Simulation summary

V2B2As in Cmmm; DFT (PBE); volume: 10.5 Å³ per atom
B2O2NH in Cc, no. 9; hybrid DFT (HSE06); calculated least direct gap: 8.26 eV; density: 3.09 g/cm³